Simulation summary

| Formula | System | Method | ¹⁷O HFC principal value A_ii (lowest in magnitude) [MHz] | ¹⁷O A-tensor eigenvalue of intermediate magnitude [MHz] | Principal component of A(¹⁷O) with the largest absolute value [MHz] | Core-polarization contribution to the ¹⁷O isotropic hyperfine coupling constant [MHz] |
|---|---|---|---|---|---|---|
| rutile GeO2 | Zn_Ge defect, charge 0, spin 1, about Cs symmetry, nucleus: O with 2 Ge at 1.95 to 1.97 Å and 1 Zn at 2.09 Å, with the most spin | HSE | 30.9 | 36.6 | -153 | 55.9 |
| beta-Ga2O3 | N_O–Li_Ga pair, charge +2, spin 1/2, on the Ga site with 4 O at a mean 1.84 Å and the O site with 3 Ga at a mean 1.87 Å, about C1 symmetry, nucleus: O with 4 Ga at 1.88 to 2.10 Å, 3.63 Å from the atom with the most spin | HSE | -5.44 | -5.61 | -9.18 | 0.76 |